Simulation summary

According to RPA+ on r²SCAN's orbitals, diffusion of interstitial zinc in ordered zinc-blende Si0.5Ge0.5 (q = +2) has a migration barrier (in all three dimensions) of 0.35 eV. According to r2SCAN, Fe migration by the interstitial mechanism in BN (zinc-blende, charge 0, unpaired electrons: 2) (remark: this method missed its lab check) has a migration barrier (in all three dimensions) of 1.19 eV. At the RPA+ on r²SCAN's orbitals level, diffusion of interstitial sodium in α-quartz germanium dioxide (q = +1) (remark: 1 of the search's elastic bands or relaxations gave no result, which could hide a lower path; this method missed its lab check) shows a migration barrier (along [0 0 1]) of 0.09 eV. At the HSE06 level, Hf migration by the vacancy mechanism in HfO2 (polar orthorhombic, charge -4) (remark: not checked against measurements) shows a migration barrier (one hop, over the shortest distance, 3.41 Å) of 2.89 eV. According to r2SCAN, Ga migration by the vacancy mechanism in SiC (3C, on Si's site, paired with a vacancy of Si, charge -2, unpaired electrons: 3) (remark: The lowest form has the vacancy as far from the guest as the definition allows, so they may repel, and be kept together only by the definition; If the spin changes on the way, to 1 unpaired electrons, the barrier in r2SCAN could be as low as 3.69 eV; If the spin changes on the way, to 1 unpaired electrons, the barrier in HSE06 could be as low as 3.60 eV; this method missed its lab check) has a migration barrier (in all three dimensions) of 3.84 eV. According to r2SCAN, diffusion of interstitial tin in wurtzite gallium nitride (q = +2) has a migration barrier (within the (0 0 1) plane) of 1.33 eV and a upper bound on the migration barrier (in all three dimensions) of 2.30 eV. According to r2SCAN, diffusion of interstitial bromine in zinc-blende ZnS (q = +1) (remark: this method missed its lab check) has a migration barrier (in all three dimensions) of 0.85 eV. According to HSE06, diffusion of interstitial chlorine in zinc-blende gallium phosphide (q = +1) has a migration barrier (in all three dimensions) of 1.31 eV. According to HSE06, diffusion of interstitial chromium in zinc-blende ZnTe (q = +1, unpaired electrons: 5) (remark: this method missed its lab check) has a migration barrier (in all three dimensions) of 0.36 eV. At the RPA+ on HSE06's orbitals level, diffusion of interstitial phosphorus in α-quartz silica (q = -1) (remark: this method missed its lab check) shows a migration barrier (along [0 0 1]) of 1.38 eV. At the HSE06 level, diffusion of interstitial ruthenium in zircon-type hafnium silicate (q = +2) (remark: At the highest saddle the closed shell isn't the lowest electronic state; If the spin changes on the way, to 2 unpaired electrons, the barrier in r2SCAN could be as low as 1.84 eV; If the spin changes on the way, to 2 unpaired electrons, the barrier in HSE06 could be as low as 1.96 eV) shows a migration barrier (along [0 0 1]) of 2.17 eV. According to RPA+ on HSE06's orbitals, vacancy-assisted diffusion of substitutional nitrogen on oxygen sites in β-gallium oxide (q = +1) (remark: this method missed its lab check) has a migration barrier (along [0 1 0]) of 2.36 eV. At the r2SCAN level, diffusion of interstitial nickel in corundum alumina (q = +2, unpaired electrons: 2) (remark: By the program's test, r2SCAN's top is a crossing of two electronic states, and not a smooth saddle; this method missed its lab check) shows a migration barrier (in all three dimensions) of 3.44 eV. According to r2SCAN, diffusion of interstitial antimony in zinc-blende boron arsenide (q = +1) (remark: this method missed its lab check) has a migration barrier (in all three dimensions) of 3.23 eV. According to HSE06, diffusion of interstitial boron in rhombohedral lanthanum aluminate (q = +3) (remark: this method missed its lab check) has a migration barrier (within the (0 0 1) plane) of 1.52 eV. According to CCSD(T) embedded in RPA+, diffusion of interstitial chlorine in diamond-cubic carbon (q = +1) (remark: In earlier runs, with the minimum in another orientation, r2SCAN's value in the smaller cell differed from the larger cell's by 0.24 eV; not checked against measurements) has a migration barrier (in all three dimensions) of 0.88 eV. According to RPA+ on HSE06's orbitals, diffusion of interstitial sodium in wurtzite zinc oxide (q = +1) (remark: this method missed its lab check) has a migration barrier (within the (0 0 1) plane) of 1.08 eV. According to HSE06 on a learned potential's paths, Ba migration by the interstitial mechanism in cubic BaSnO3 in Pm-3m (charge: 2, path: the easiest) has a migration barrier of 0.70 eV. According to HSE06, diffusion of interstitial nickel in monoclinic zirconia (q = +2) (remark: At the highest saddle the closed shell isn't the lowest electronic state; If the spin changes on the way, to 2 unpaired electrons, the barrier in r2SCAN could be as low as 3.06 eV; If the spin changes on the way, to 2 unpaired electrons, the barrier in HSE06 could be as low as 2.79 eV) has a migration barrier (within the (1 0 0) plane) of 3.63 eV. At the RPA+ on HSE06's orbitals level, diffusion of interstitial phosphorus in zinc-blende aluminum arsenide (q = -1) shows a migration barrier (in all three dimensions) of 1.00 eV. According to HSE06 on a learned potential's paths, copper vacancy (V_Cu) diffusion in rhombohedral copper germanate in R-3 (ion charge: 2, path: the easiest) has a migration barrier of 2.00 eV. At the r2SCAN level, Be migration by the vacancy mechanism in La2O3 in P-3m1 (hexagonal, on La's site, paired with a vacancy of La, charge -4) (remark: The guest and the vacancy have formal charges of one sign, so they may repel, and be kept together only by the definition) shows a migration barrier (within the (0 0 1) plane) of 0.84 eV, a top of the highest hop in which the guest moves of 0.79 eV and a upper bound on the migration barrier (in all three dimensions) of 1.54 eV. At the RPA+ on HSE06's orbitals level, Zn migration by the interstitial mechanism in MoS2 (bulk 2H, charge 0) (remark: The program warned of gap_may_close; this method missed its lab check) shows a migration barrier (within the (0 0 1) plane) of 0.93 eV. According to HSE06 on a learned potential's paths, diffusion of interstitial cadmium in cadmium germanium phosphide chalcopyrite (ion charge: 2, path: the easiest) has a migration barrier of 0.25 eV. At the HSE06 on a learned potential's paths level, zinc vacancy (V_Zn) diffusion in ilmenite-type zinc metatitanate (ion charge: 2, path: the easiest) shows a migration barrier of 0.69 eV. According to r2SCAN, Ru migration by the interstitial mechanism in SnO2 in P42/mnm (rutile, charge +3, unpaired electrons: 1) (remark: r2SCAN's barrier changed by -0.32 eV from the smaller supercell to the larger, so it may not be converged in the cell's size; If the spin changes on the way, to 3 unpaired electrons, the barrier in r2SCAN could be as low as 1.95 eV; If the spin changes on the way, to 3 unpaired electrons, the barrier in HSE06 could be as low as 2.03 eV) has a migration barrier (along [1 -1 0]) of 2.12 eV and a upper bound on the migration barrier (in all three dimensions) of 2.25 eV. According to r2SCAN, diffusion of interstitial helium in zinc-blende indium phosphide (q = 0) has a migration barrier (in all three dimensions) of 0.55 eV. According to HSE06, vacancy-assisted diffusion of substitutional oxygen on silicon sites in diamond-cubic silicon (q = -1, unpaired electrons: 1) (remark: The program warned of excitonic_instability at the lowest form or on the highest hop, so an electronic state may not be the lowest; In HSE06 the form with 3 unpaired electrons is 0.09 eV lower, and its own barrier is 2.28 eV; this method missed its lab check) has a migration barrier (in all three dimensions) of 1.78 eV. At the HSE06 on a learned potential's paths level, thallium vacancy (V_Tl) diffusion in monoclinic TlHg5Cl11 in C2/m (ion charge: 1, path: the easiest) shows a migration barrier of 1.56 eV. At the HSE06 level, diffusion of interstitial platinum in zinc-blende ZnSe (q = 0) (remark: this method missed its lab check) shows a migration barrier (in all three dimensions) of 0.63 eV. According to HSE06, diffusion of interstitial magnesium in ordered crystalline IGZO (q = +2) (remark: this method missed its lab check) has a migration barrier (along [0 1 0]) of 0.88 eV. At the RPA+ on HSE06's orbitals level, fluorine vacancy (V_F) diffusion in fluorite-type calcium fluoride (q = +1) shows a migration barrier (one hop, over the shortest distance, 2.72 Å) of 0.29 eV.